Calculated properties

We ran HSE06+D3 on AlFBrI (space group R3m) and found that its min. optical phonon freq. at Γ (imag. as negative) is -185.6 cm⁻¹.
We ran r2SCAN on MoW3N4 (space group Amm2) and found that its theoretical band gap is 0.00 eV.
We ran r2SCAN on Mo2BGa (space group #194) and found that its phonon resistivity ρ_ph perpendicular to c at T = 300 K is 17.71 micro-ohm cm, its phonon contribution to the c-axis resistivity at 300 K is 30.22 micro-ohm cm, its λ is 0.320 and its electron mean free path λ (300 K) is 7.520 nm.
When half-Heusler ScPdSb (space group F-43m) is calculated with HSE12, the theoretical minimum direct band gap is 1.605 eV.